{"formula": "MoMnIrNi", "sg": "Pmmm", "xc": "r²SCAN", "remark": "doubtful", "wavenumber of the lowest-lying optical phonon at the Brillouin zone centre (negative if imaginary) [1/cm]": 138.8}
{"formula": "Zr3Li", "sg": "Pmmn", "xc": "SevenNet-l3i5 (machine-learned potential)", "wavenumber of the lowest-lying optical phonon at the Brillouin zone centre (negative if imaginary) [1/cm]": 42.47}
{"formula": "Sn7C", "sg": "Pmm2", "case": "-0.75% uniaxial strain along [001]", "xc": "r²SCAN", "wavenumber of the lowest-lying optical phonon at the Brillouin zone centre (negative if imaginary) [1/cm]": 36.94}
{"formula": "barium metatantalate", "sg": "P4/mmm", "xc": "DFT-LDA", "wavenumber of the lowest-lying optical phonon at the Brillouin zone centre (negative if imaginary) [1/cm]": 69.51}
{"formula": "CdB2SiO6", "sg": "R-3", "xc": "MACE-MPA-0 (machine-learned potential)", "wavenumber of the lowest-lying optical phonon at the Brillouin zone centre (negative if imaginary) [1/cm]": 146.6}
{"formula": "LiCsGeF6", "sg": "P312", "case": "-1.5% equibiaxial strain in (0001)", "xc": "SevenNet-l3i5 (machine-learned potential)", "wavenumber of the lowest-lying optical phonon at the Brillouin zone centre (negative if imaginary) [1/cm]": 52.70}
{"formula": "MoNbW8", "sg": "P-1", "case": "-3% equibiaxial strain in (001)", "xc": "r²SCAN", "wavenumber of the lowest-lying optical phonon at the Brillouin zone centre (negative if imaginary) [1/cm]": 141.5}
{"formula": "YHBrI", "sg": "P6_3mc", "case": "+1% strain applied along the [0001] axis", "xc": "rVV10", "wavenumber of the lowest-lying optical phonon at the Brillouin zone centre (negative if imaginary) [1/cm]": 16.57}
{"formula": "TiNb2N", "sg": "P4/nmm", "xc": "PET-OMat-S (machine-learned potential)", "wavenumber of the lowest-lying optical phonon at the Brillouin zone centre (negative if imaginary) [1/cm]": 81.39}
{"formula": "Ga3LiSc2", "sg": "P3m1", "xc": "GGA-PBEsol", "wavenumber of the lowest-lying optical phonon at the Brillouin zone centre (negative if imaginary) [1/cm]": 120.8}
{"formula": "Zn4Cd2S3Se3", "sg": "P3m1", "case": "(10-10)-plane biaxial strain: +1%, cell clamped out of plane", "xc": "Stillinger-Weber (force field)", "wavenumber of the lowest-lying optical phonon at the Brillouin zone centre (negative if imaginary) [1/cm]": 41.01}
{"formula": "Al2VTi3N2", "sg": "P3m1", "xc": "PET-MAD-S 1.6 (machine-learned potential)", "wavenumber of the lowest-lying optical phonon at the Brillouin zone centre (negative if imaginary) [1/cm]": 106.8}
{"formula": "Cd5OSe4", "sg": "I-4m2", "xc": "GGA-PBEsol", "wavenumber of the lowest-lying optical phonon at the Brillouin zone centre (negative if imaginary) [1/cm]": 28.72, "directionally averaged lattice thermal conductivity κ_L at 300 K [W/(m·K)]": 2.514, "κ_ph(300 K) perpendicular to the c axis [W/(m·K)]": 2.932, "Tr(κ_L)/3 at 300 K with zero isotopic mass variance [W/(m·K)]": 2.541}
{"formula": "BeRb2O2", "sg": "I4/mmm", "xc": "GGA-PBEsol", "wavenumber of the lowest-lying optical phonon at the Brillouin zone centre (negative if imaginary) [1/cm]": 58.56, "⟨ε_∞⟩": 2.715, "static refractive index n(0) averaged over directions": 1.648, "birefringence Δn (n_e − n_o)": 0.023}
{"formula": "Zr3SnO8", "sg": "P-43m", "xc": "rigid-ion Morse (force field)", "wavenumber of the lowest-lying optical phonon at the Brillouin zone centre (negative if imaginary) [1/cm]": 104.4}
{"formula": "PtAuBi3", "sg": "P21/m", "xc": "PET-OMat-S (machine-learned potential)", "wavenumber of the lowest-lying optical phonon at the Brillouin zone centre (negative if imaginary) [1/cm]": 26.42}